Simulation summary

r2SCAN+U and HSE06 run on monoclinic NiV2O6·4H2O in C2/c, no. 15 finished: wavenumber of the highest-lying longitudinal polar phonon = 3646 cm^-1
DFT (r2SCAN) run on hexagonal lithium peroxide (Li2O2) in P-62m, no. 189 finished: wavenumber of the highest-lying longitudinal polar phonon = 686 cm^-1
DFT (r2SCAN) run on cubic TiAuGa in F-43m, no. 216 finished: wavenumber of the highest-lying longitudinal polar phonon = 245 cm^-1
r2SCAN+U and HSE06 run on monoclinic MnV5O12 in C2, no. 5 finished: wavenumber of the highest-lying longitudinal polar phonon = 946 cm^-1
DFT (r2SCAN) run on half-Heusler TiNiGe finished: wavenumber of the highest-lying longitudinal polar phonon = 328 cm^-1
r2SCAN and r2SCAN+rVV10 run on Ba6PdSe5 in C2/m finished: wavenumber of the highest-lying longitudinal polar phonon = 168 cm^-1
DFT (r2SCAN) run on monoclinic lithium tetrafluoroaurate (LiAuF4) in C2/c, no. 15 finished: wavenumber of the highest-lying longitudinal polar phonon = 642 cm^-1
DFT (r2SCAN) run on CaLaGaO4 in Pnma finished: wavenumber of the highest-lying longitudinal polar phonon = 709 cm^-1